{"formula": "ZnInGaO4", "sg": "R3m", "case": "Hf on Zn's site", "xc": "DD-RSH-CAM + a hydrogenic model with r2SCAN's band mass", "remark": "spin-orbit coupling matters here, and is left out; less sure for a partly filled d or f shell; the host's gap may be too wide", "transition level above valence band (+2/+1) [eV]": 4.36, "transition level below conduction band (+2/+1) [eV]": 0.11, "transition level above valence band (+1/0) [eV]": 4.44, "transition level below conduction band (+1/0) [eV]": 0.03}